DFT results

formula	system	functional	remark	harmonic ν(O-H) [cm^-1]	length of the O–H bond [Å]	Bader charge of the hydrogen atom [e]
hydrogen interstitial (H_i) in low-density amorphous InGaZnO4, density 5.24 g/cc	q = +1, hydroxyl, r(O–Ga) = 1.88 Å, r(O–Zn) = 1.93 Å, r(H···O) = 1.68 Å for the next-nearest O	r²SCAN	a learned potential made the glass; this method's wavenumbers just missed their lab check	2928	1.005	0.64